According to GGA-PBEsol, Br1 Ca2 N1 (space group R3m) has a n∞ (orientational average) of 2.262 and a birefringence (ne − no) of -0.014.

At the GGA-PBEsol level, Ru1 Ta2 Zr2 (space group I4/mmm) (on the lattice of Ta2Nb2Ru) shows a ρ × λ parallel to the c axis of 13.89 10⁻¹⁶ Ω m².

At the WC level, Na4BaP2 (space group R-3m) (on the lattice of Na4BaAs2) shows a calculated band gap of 0.70 eV.

At the r²SCAN level, Ag7 Pd1 (space group Fm-3m) shows a mean atomic volume of 16.9 Å³/atom.

At the HSE level, Co2 Ga1 Ge2 (space group P-3m1) shows an incompressibility of 158 GPa.

According to HSE, B3PAsSb (space group P3m1) (+0.8% uniaxial strain along [0001]) has a calculated lowest direct bandgap of 2.296 eV.

According to LDA, La2AuSi3 (space group P-6m2) has a DOS within ~0.2 eV of EF of 0.587 states/eV per atom.

According to r2SCAN+rVV10, γ-GeTe (space group Pnma) (+3% biaxial strain in the (001) plane, other dimensions held) has a strain energy per atom of 10.34 meV per atom and a half-trace of the in-plane stress tensor (compression negative) of 1.840 GPa.